Sc3PtC4 (space group Immm) | r2SCAN | heat of formation: -0.6 eV/atom
tetragonal bismuth chromium tungsten oxide (BiCrWO6) (space group P42nm) | r2SCAN+U | ⟨μ_spin(Cr)⟩ including induced moments: 3 μ_B